DFT results

Task: estimate the r2SCAN+rVV10 result for polar orthorhombic HfO₂ whose cation sites are 6.25% Al and 3.12% Ce, with 1.56% of the O sites vacant to compensate (σ = 0, Hf₂₉Al₂CeO₆₃ SQS (one configuration), homogeneous P reversal through P4_2/nmc) (remark: not checked against measurements; the tetragonal structure is distorted).
Answer: ferroelectric switching barrier 51.0 meV per formula unit, energy of the switched state relative to the initial state, with the dopant sites unchanged 19.3 meV per formula unit and spontaneous polarization Ps (half the switched charge along c) 46.0 μC/cm2